Calculated properties

[harmonic transition-state theory on rev-vdW-DF2] (CH3)2NNH2* dissociation into N(CH3)2* and NH2* on F-precovered Rh(111) (9.9 F/nm²), in-plane cell area 1.01 nm² (remark: this method missed its lab check on clean surfaces' barriers; the barrier may be too high, as the path starts above the reactants' lowest state; any barrier to entering the layer is left out; may be too fast, as any rise to the separated fragments isn't counted): log10 of the reaction probability per collision from the gas (300 °C, if the layer doesn't block it) = 0.0
[detailed balance with unit sticking on rev-vdW-DF2] surface-bound AlClF2 on aluminum-terminated NiAl(100) (remark: this method missed its lab check on binding energies): log10 of the desorption rate constant in s⁻¹ (200 °C) = -11.2, log10 of the desorption rate constant in s⁻¹ (300 °C) = -6.3, log10 of the desorption rate constant in s⁻¹ (400 °C) = -2.9
[r2SCAN+rVV10] cluster of 3 indium atoms on a bare (10-10)-oriented wurtzite ZnO substrate, lowest-energy isomer identified, without surface reaction (remark: this method missed its lab check): binding energy per atom against isolated adatoms (positive if bound) = 0.02 eV, energy to detach one atom as an isolated adatom = 0.24 eV, binding energy per atom against free atoms (positive if bound) = 2.36 eV
[r2SCAN molecular dynamics] clean m-WO3(001), recoil ejection of WO from the surface, simulated at 0 K in a 1.08 nm² cell, one trajectory: WO (5 W-O bonds to the surface, W 1.65 Å below the highest atom) kicked as a whole along the outward normal with 13.67 eV, the departing fragment being the kicked atoms plus any ligands held on them, less any that have broken away (remark: may be off, as the trajectory didn't conserve energy well): rise of the departing fragment (at 179.51 fs) = 3.52 Å, rise of the departing fragment (at 218.5 fs) = 4.03 Å, rise of the departing fragment (at 260.5 fs) = 4.51 Å, rise of the departing fragment (at 311.5 fs) = 5.01 Å, rise of the departing fragment (at 356.5 fs) = 5.50 Å